DFT results

VTe2–ML antimonene interface | r²SCAN+rVV10 | unrelaxed work of adhesion: 0.234 J/m^2 | vertical separation dz at the interface: 3.71 Å | work function Φ of the contact: 4.83 eV | change in E_vac after adding the 2D layer: -0.144 eV
RuAl(110)–ML PdS2 interface | r²SCAN+rVV10 (remark: the sheet didn't stay whole) | unrelaxed work of adhesion: 2.72 J/m^2 | vertical separation dz at the interface: 2.04 Å | work function Φ of the contact: 4.83 eV | change in E_vac after adding the 2D layer: 0.564 eV
Cu(110)–ML PtSe2 interface | r²SCAN+rVV10 | unrelaxed work of adhesion: 1.28 J/m^2 | vertical separation dz at the interface: 2.08 Å | work function Φ of the contact: 4.52 eV | change in E_vac after adding the 2D layer: 0.344 eV
Cu(111)–ML MoSSe (S side down) interface | r²SCAN+rVV10 | unrelaxed work of adhesion: 0.980 J/m^2 | vertical separation dz at the interface: 2.33 Å | work function Φ of the contact: 5.03 eV | change in E_vac after adding the 2D layer: -0.969 eV